Simulation summary

Task: estimate the r2SCAN result for Ta3Mn2Fe in P4/mmm.
Answer: mean imaginary dielectric constant ε₂ due to interband transitions at wavelengths of 800 to 2500 nm 21